Calculated properties

According to DFT (r2SCAN), monoclinic Bi2Sr2O2Te3 (0 1 0) in C2/m (4.2 Å thick film) has a surface energy γ of 0.4 J/m². At the DFT (LDA) level, KLi2AsBr6 in R-3 (remark: doubtful: it includes the strain energy of another functional's geometry) shows an E_f of -1.4 eV/atom. According to r²SCAN+rVV10, monoclinic CdAuKS2 (0 1 0) in P2/c (16.0 Å thick film) has an IP of 5.1 eV. According to DFT (r2SCAN), monoclinic Al5Cu2Ag3 in Cm has a DOS within ~0.4 eV of E_F of 0.248 states/eV per atom. According to hybrid DFT (HSE06), a substitutional Hg impurity at the Li site (Hg_Li) in hexagonal CrLiRbO4 in P63 (1 in every 6 substituted) has a calculated maximum bandgap in the neighbourhood of the Fermi energy of 2.523 eV, a calculated energy gap between occupied and unoccupied states of 1.173 eV, a net spin magnetization integrated over the cell of 1 μ_B and a maximum atom-resolved spin moment of 0.333 μ_B. According to DFT (PBEsol), tetragonal IrLaMgGe2 (1 0 0) in I-4m2 (8.3 Å thick film) has a DOS within ~0.2 eV of E_F of 0.644 states/eV per atom. At the hybrid DFT (HSE06) level, orthorhombic AlIn2P3 in Cmc21 shows an E_f of -0.4 eV/atom. According to HSE03, orthorhombic In2PdCa (0 0 1) in Cmcm (3.9 Å thick film) has a calculated band gap of 0.0 eV.